With transition-state theory on optB88-vdW//r2SCAN+rVV10, we obtain for the reaction MoO2(acac)2 → MoO(acac)2* + O* (MoO2(acac)2 = bis(acetylacetonato)dioxomolybdenum) at a full inhibitor layer of acetylacetone (enol) (bound by Hacac → C5H7O2* + ½ H2; 3.3 per nm²) on Mo(110) (clean surface) (1.54 nm² surface unit cell, gas-phase pressure of 10 Pa) (remark: not checked against measurements; from a constrained structure, not a true saddle; the inhibitors move aside, over an unknown barrier; the top may be a constrained point on the way into the layer; with estimated vibrations) an Arrhenius Ea of the reaction from the adsorbed state at 250 °C of 1.29 eV, a log10(k/s⁻¹) from the adsorbed state at 250 °C of -0.4, a common logarithm of the rate coefficient for the reverse process (per second) at 250 °C of 8.0 and a log10 of the site-normalized forward reaction rate in s⁻¹ at 250 °C, treating the reaction as irreversible of -5.4. With HSE06 ΔSCF, we obtain for an O atom (bonded to 1 Ga at 1.86 Å, 2 Zn at 1.95 to 2.30 Å and 1 In at 2.22 Å; 6.7 Å into the amorphous InGaZnO4 from the interface) in a stack of a-Al₂O₃ on a-InGaZnO₄ (remark: atoms' shifts narrowly missed their lab check; one small model of the interface) an O 1s core-level shift with respect to the mean binding energy in the a-InGaZnO₄ interior of 1.04 eV. With ωB97M-V//ωB97X-D3(BJ), we obtain for dissociative ionization of gaseous InH₂Br into InHBr + H⁺ + 2 e⁻ by electron impact (remark: not checked against measurements) a reaction threshold energy from thermochemistry at 0 K of 16.39 eV. With LAK + Landauer transport, we obtain for Cu substituting for Ni at the Σ3 (111)[1-10] symmetric tilt grain boundary in CsCl-type NiAl (3.52 solute atoms per nm²) (remark: the same calculation in r2SCAN missed its lab check on pure metals' clean boundaries; may not be converged) a RA_doped − RA_clean of 0.035 fΩ m², an AR of 0.753 fΩ m², an average electron reflection coefficient of 44.8 % and a Landauer conductance per unit area of 0.5953 ×10¹⁵ S/m². With scalar-relativistic r2SCAN, we obtain for a two-atom system of uncharged V and Tc in free space (lowest-energy state found, ratio of the interatomic potential to the unscreened nuclear repulsion) (remark: not checked against measurements; r2SCAN's free V atom has a configuration that isn't the lowest in CCSD(T); r2SCAN's free Tc atom has a configuration that isn't the lowest in CCSD(T)) an interatomic screening function at 0.9 Å separation of 0.0104, an interatomic screening function at 1 Å separation of 0.00656, an interatomic screening function at 1.1 Å separation of 0.00406, an interatomic screening function at 1.2 Å separation of 0.00235, an interatomic screening function at 1.3 Å separation of 0.00120 and an interatomic screening function at 1.4 Å separation of 0.000444. With HSE06 on r2SCAN geometries, we obtain for a Ga atom (bonded to 5 O at 1.88 to 2.31 Å) in amorphous InGaZnO_x (In/Ga/Zn molar ratio 2/2/1) (defect-free, melt-quenched sample 6) (remark: such values missed their lab check; a learned potential made the glass) a quadrupole interaction constant C_Q of the ⁷¹Ga nucleus of -10.5 MHz. With r2SCAN, we obtain for Au on Si's site next to interstitial O in diamond cubic Si (space group Fd-3m) (charge -1) (remark: such values missed their lab check; one k-point can split like atoms by about 0.3 eV; the frozen core may make Si's shifts 10 to 20% too large) an average change in silicon 2p binding energy from its perfect-crystal value for 2 atoms 4.1 Å from the defect center (initial-state approximation) of -0.45 eV, a mean Si 2p BE shift vs. defect-free bulk in the initial-state approximation (2 atoms 4.7 Å from the defect centre, lower-valued of 2 groups at this distance) of -0.36 eV, an initial-state Si 2p core-level binding energy shift relative to the pristine crystal for an atom 4.7 Å from the defect center (higher value of 2 inequivalent site types at that distance) of -0.26 eV and an initial-state Si 2p BE shift vs. pristine bulk (one atom, 4.9 Å from defect center) of -0.10 eV. With HISS, we obtain for interstitial cobalt in hexagonal GaN (spin state with total moment 3 μB for defect charge +2 and 2 μB for defect charge +1) a ΔQ (+2/+1) of 1.45 amu^½ Å and a largest shift in atomic position between the relaxed +2 and +1 charge states of 0.07 Å. Calculations on a free-standing ZrO₂ slab (parent phase: polar orthorhombic Pca21, orientation: (111), cation layers: 2) (P ∥ c, 4 H₂O(ads) per face and 1 H⁺ transferred (+ face → − face) per 46 Å² cell) with HSE06 on r2SCAN+rVV10 geometries (remark: not checked against measurements) yield a γ_surf (mean of both faces, relative to the crystal and free H2O at 0 K) of -0.2 J/m², an energy with respect to the bulk monoclinic (P21/c) phase and isolated H₂O at 0 K of -78.1 meV per cation, a parent-crystal ΔE vs. bulk monoclinic (P21/c) of 62.7 meV per cation and a total adsorption energy E_ads of H₂O per cell, referenced to the clean film (negative = exothermic) of -7.585 eV. With transition-state theory on optB88-vdW//r2SCAN+rVV10 (no better than guessing on published processes), we obtain for the initial uptake of MoCl5 after the inhibitor acetylacetone (enol) (100 Pa; a layer with a one-molecule gap in each cell wherever it stays) on uncovered Mo(110) vs. NH₂/NH-terminated amorphous Si₃N₄ (4.3 and 4.3 per nm² respectively) (under 10 Pa of precursor) (remark: r2SCAN+rVV10 missed its lab check on sticking probabilities; first steps on ideal surfaces, not a film's selectivity; one patch of a glass that a learned potential made; the slab has a lower form; this approach missed its lab check on selectivity; uptake on Mo(110) may be too high; uptake on Si3N4 may be too high) a log10 of the Mo(110)/Si₃N₄ uptake rate ratio at 400 °C of 7.3 and a log10 of the Mo(110)/Si₃N₄ uptake rate ratio at 550 °C of 7.0. With HSE06-D3(BJ)//r2SCAN+rVV10, we obtain for the reaction N-H* + AlMe2(OiPr) → N-AlMe(OiPr)* + CH4 (first ligand exchange) on NH₂-terminated α-cristobalite SiO₂(101) surface (4.9 groups per nm²) (1.63 nm² supercell) (remark: r2SCAN+rVV10 missed its lab check on barriers; the surface is metastable, as it has a lower form) an activation barrier relative to the adsorbed state of 1.37 eV, a relative energy of the transition state (zero = separated reactants) of -0.34 eV and an activation energy of the reverse reaction starting from the adsorbed products of 2.11 eV. With r2SCAN+rVV10, we obtain for aniline adsorbed on Pt(111) (clean surface) (surface cell area 1.07 nm²) (remark: its electronic state is in doubt) a Δμ per cell on adsorption (positive for positive end outward) of 0.91 e Å, a work function change upon adsorption of -1.54 eV, a ZPE correction to E_ads of 0.01 eV and a ΔS_ads^harm at 250 °C, 1 bar of -221 J/(mol K). Calculations on La in place of Hf paired with a vacancy of O at the head-to-tail 90° domain wall on (011) in polar orthorhombic (Pca21) Hf0.5Zr0.5O2 (a twin that exchanges b and c, by the operation (a,c,b), cations ordered in planes that alternate along a, charge +1, defect at (0, 0, 0) and (0.25, -0.25, -0.25) of the non-polar parent's cell, 3-fold O site, one defect per 75 Å² of wall, wall moving with oxygen staying in its cation tetrahedron) with r2SCAN+rVV10 (remark: not checked against measurements; the periodic cell distorts the wall's potential step; the wall slides freely from some places; only estimated from the clean wall's barrier; uncorrected for its images' field, which can attract the wall) yield an overall energy barrier for the domain wall to pass the defect, easier direction of 0.679 eV and an overall energy barrier for the domain wall to pass the defect, harder direction of 0.679 eV. With PBE0-D3(BJ)/SMD//B3LYP-D4, we obtain for the aqueous cleavage of the Sn-O bond of Sn(CH3)(OH)2-OSn(OH)2CH3 (a cluster model of a tin-oxo resist) by oxalic acid (extra explicit waters: 3, etchant: 1 M, path: new group binds to the metal first) (remark: this method missed its lab check; the metal has fewer neighbors than in many solids, so may react far more easily than its film; the metal may hold too few waters; ωB97M-V's barriers on metals are below measured ones; forms with a further bridge, which can be much lower, were left out) an activation free energy at 25 °C (largest rise from the reactants or any earlier minimum) of 34.4 kJ mol⁻¹ and a log10(k_Eyring/s⁻¹) per bond at 25 °C with 1 mol/L etchant of 6.8. Calculations on 4H-SiC (P63mc) with B on 1.56% of the Si sites (7.6×10²⁰ cm⁻³) (periodic array of neutral dopants, site beside 4 C (hexagonal), at the undoped r2SCAN lattice, site symmetry 3m, no spin-orbit coupling) with HSE06 on r2SCAN geometries (remark: not checked against measurements) yield a calculated undoped host band gap of 3.136 eV. With HSE06, we obtain for fluorine on the oxygen site in monoclinic HfO₂ (O site with CN = 3, net defect charge -1 e) a d(F–O) to the closest O atom of 2.46 Å, a bond-stretching force constant k between F and its nearest O neighbor of 4.4 eV/Å², an interatomic distance r_F–O (2nd nearest O) of 2.61 Å and a F–O stretching force constant for the 2nd nearest O atom of 1.7 eV/Å². Calculations on the surface reaction CH₃OH_ads → CH₃_ads + OH_ads over Co(0001) with r2SCAN+rVV10//rev-vdW-DF2 (remark: not checked against measurements) yield a reaction energy relative to isolated adsorbed species, without coadsorbate interactions of -1.31 eV. Calculations on the oxidative addition reaction MoBr₄ + NH₃ → MoH(NH₂)Br₄ in the gas phase with ωB97X-D3(BJ) yield a S(products) − S(reactants) at 298 K and 1 bar of -153.1 J/(mol K) and a ΣZPE(products) − ΣZPE(reactants) of 1.5 kJ mol⁻¹. With r2SCAN + Boltzmann transport with a constant mean free path, we obtain for Cd₂SrGe₂ (space group I4/mmm) (geometry optimized at the r²SCAN level) (remark: this method missed its lab check; the mean Hall coefficient's sign depends on the scattering that is assumed; the bands' parts of the mean Hall coefficient nearly cancel, so unequal scattering could change even its sign) an ordinary Hall coefficient for B ∥ a and ωcτ ≪ 1 at 295 K (RH < 0 for electrons) of -0.985 ×10⁻¹⁰ m³/C, a RH (ordinary, B → 0, B ∥ c, T = 295 K, negative if electron-like) of -0.305 ×10⁻¹⁰ m³/C and a directional mean of the ordinary Hall coefficient for ωcτ ≪ 1 at 295 K (RH < 0 for electrons) of -0.758 ×10⁻¹⁰ m³/C. With ωB97M-V//ωB97X-D3(BJ), we obtain for dissociative electron attachment to gas-phase SnH₂(PH₃) giving SnH(PH₃)⁻ (a weakly bound complex of fragments) + H (remark: not checked against measurements; a ground state's spin is unsure) a reaction threshold energy from thermochemistry at 0 K of 1.95 eV. Calculations on a two-atom system of uncharged Na and Ta in free space (lowest electronic state found, classical scattering, repulsive part of the potential, Ta projectile on a stationary Na target, lab-frame energy) with scalar-relativistic r2SCAN (remark: not checked against measurements) yield a Sn at 887 eV of 639 eV Å², a Sn at 2661 eV of 1110 eV Å², a Sn at 8871 eV of 1910 eV Å² and a Sn at 26612 eV of 2880 eV Å². With RPBE on rescaled r2SCAN geometries, we obtain for a suspended (100)-oriented film, 0.64 nm in thickness, of TiN (space group Fm-3m) (3 atomic layers thick, top surface covered by an ordered fluorine overlayer at 5.6 atoms nm⁻², T = 300 K, current ∥ [001]) (remark: not checked against measurements) a ballistic conductance per unit width at E − EF = -0.2 eV of 7.03 G₀/nm, a ballistic conductance per unit width at E − EF = -0.1 eV of 6.81 G₀/nm, a ballistic conductance per unit width at E − EF = +0.1 eV of 6.88 G₀/nm and a ballistic conductance per unit width at E − EF = +0.2 eV of 7.96 G₀/nm. With r2SCAN ΔSCF, we obtain for the hydrogen-oxygen pair (Hᵢ–Oᵢ) in 4H-SiC (space group P6₃mc) (4H polytype, charge +1, on the C site with 4 Si at 1.88 to 1.90 Å, atom: Si with 1 O at 1.75 Å and 3 C at 1.82 to 1.86 Å, 1.7 Å from the defect) (remark: such values missed their lab check; the frozen core may make Si's shifts 10 to 20% too large) a Si 2p core-level shift relative to the same site in the perfect crystal of 1.33 eV, a ΔEB(Si 2p) relative to the perfect-crystal Si site average of 1.35 eV, a Si 2p initial-state CLS vs. the equivalent site in defect-free bulk of 1.19 eV and a final-state term of the Si 2p CLS (referenced to the equivalent site in the defect-free bulk) of 0.14 eV. With r2SCAN, we obtain for a Zn atom (bonded to 4 O; 3.97 Å from the defect) at an O vacancy holding one H (charge +1; as H on metal; the missing O was bonded to 1 In, 1 Ga and 2 Zn; nearest metals Ga at 2.0 Å, Zn at 2.2 Å, Zn at 2.4 Å, In at 3.0 Å and Ga at 3.1 Å) in a-InGaZnO₄ (remark: such values missed their lab check; a learned potential made the glass; the sign means little, as η is near 1) an electric quadrupole interaction constant C_Q(⁶⁷Zn) of 18.3 MHz and a η (EFG) of 0.91. Calculations on a short-circuited metal-insulator-metal stack (metal: Pt(111), insulator: wurtzite AlN(0001)) (thickness 12 cation planes, fcc-Pt strained in plane to the ferroelectric, atomically sharp interfaces, monodomain, plane index increasing along P) with r2SCAN+rVV10 (remark: not checked against measurements; an electrode reconstructed) yield a polar cation–anion off-centring along the film normal in cation layer 7 of 0.59 Å, a polar cation–anion off-centring along the film normal in cation layer 8 of 0.59 Å, a polar cation–anion off-centring along the film normal in cation layer 9 of 0.59 Å, a polar cation–anion off-centring along the film normal in cation layer 10 of 0.59 Å, a polar cation–anion off-centring along the film normal in cation layer 11 of 0.59 Å and a polar cation–anion off-centring along the film normal in cation layer 12 of 0.62 Å. With PBEsol, we obtain for polar orthorhombic (Pca21) Hf0.5Zr0.5O2 with Y on 6.25% of the cation sites and compensating vacancies on 1.56% of the O sites ((111) film at -2% biaxial strain, one quasi-random Hf15Zr15Y2O63 cell, single domain, axis 1 the long one and 3 along the polarization as counted from fluorite) (remark: not checked against measurements) an e33 of -1.70 C/m², an e31 of -0.77 C/m², an e32 of -1.58 C/m², an e15 of -0.08 C/m² and an e24 of 0.78 C/m². Calculations on gaseous Sb2Cl10 (SMILES [Cl][Sb-]1([Cl])([Cl])([Cl])[Cl+][Sb-]([Cl])([Cl])([Cl])([Cl])[Cl+]1) (from the crystal with space group P21/c, 4 formula units per primitive cell) with rev-vdW-DF2 yield a permanent dipole moment of 0.00 D, a lowest harmonic wavenumber of 49 cm-1 and an average Sb–Cl bond length of 2.438 Å. Calculations on a Zn atom (neighbours O at 1.93, 2.03, 2.31 and 2.31 Å; H at 1.61 Å; nearest metal In at 3.16 Å; 1.61 Å from the defect) at an O vacancy holding one H (charge -1; as H on metal; the missing O was bonded to 3 In and 1 Zn; nearest metals In at 1.9 Å, In at 2.2 Å, In at 2.2 Å, In at 2.4 Å and Zn at 2.9 Å) in amorphous InGaZnO_x (In/Ga/Zn molar ratio 4/2/3) with HSE06 on r2SCAN geometries (remark: such values missed their lab check; a learned potential made the glass; it may ionize in a larger cell; metals trap two of the electrons, and in HSE06 such forms are almost never as stable as charge +1) yield an electric quadrupole interaction constant C_Q(⁶⁷Zn) of 26.4 MHz and a η (EFG) of 0.23. Calculations on an O atom (neighbours Ga at 1.85 Å (which has 4 O), Ga at 1.88 Å (4 O), In at 2.12 Å (5 O); 3.12 Å from the defect) at an O vacancy (charge +2; the missing O was bonded to 1 In and 2 Ga; nearest metals Ga at 2.2 Å, In at 2.6 Å, Ga at 3.0 Å, Zn at 3.4 Å and In at 3.5 Å) in amorphous InGaZnO_x (In/Ga/Zn molar ratio 1/3/2) with LAK with a full core hole on r2SCAN geometries (remark: such values missed their lab check; a learned potential made the glass; includes a lasting rearrangement of the glass) yield a ΔE_onset (O K-edge XAS, relative to the same atom without the defect) of 0.28 eV and a change in oxygen K-edge X-ray absorption centroid energy from that of the same atom without the defect of 0.11 eV. With HSE06, we obtain for sulfur on the oxygen site in bixbyite In₂O₃ (space group Ia-3) (lowest-energy configuration for each charge state) (remark: not checked against measurements) a V_rel (q = 0) of 13.9 Å3, a lower bound over defect orientations of the formation energy change per unit tensile biaxial strain in the (001) plane, defect charge 0 of -176 meV/%, a max. slope of formation energy vs. (001) biaxial tensile strain across orientational variants of the defect, charge 0 of -114 meV/%, a rate of change of the formation energy with uniaxial-stress tensile strain along [110], q = 0, lowest value over orientations of -103 meV/% and a rate of change of the formation energy with uniaxial-stress tensile strain along [110], q = 0, highest value over orientations of -9 meV/%. With PBE0-D3(BJ)//ωB97X-D3(BJ), we obtain for the gas-phase ion-pair formation e⁻ + TiCp(OH)2 → TiCp(OH)⁺ + OH⁻ + e⁻ (remark: not checked against measurements) a reaction threshold energy from thermochemistry at 0 K of 9.22 eV. With r2SCAN+rVV10, we obtain for the band of the rock of CH3 bonded to Si (mixed with the antisymmetric Si-C stretch of CH3 bonded to Si; the 3rd highest in wavenumber of 3 such; 2 modes per cell) at the reacting site after the step O-H* + SiMe3(NMe2) → O-SiMe3* + HNMe2 on hydroxylated α-Al₂O₃(0001) surface with 15.3 bridging OH groups per nm² (1.4 nm² surface cell) (remark: such values missed their lab check in r2SCAN+rVV10; the product may have lower forms) a mean harmonic wavenumber weighted by IR intensity of 660 cm-1 and an ω_harm (D in place of H) of 511 cm-1.